Calculated properties

DFT (r2SCAN) predicts that K₃Na₂AgTe₃ (#38) (remark: doubtful: the cell and its end members may not have kept one structure) has a mixing energy relative to KNaTe and KAgTe in the P-62m structure of 4.106 meV per atom.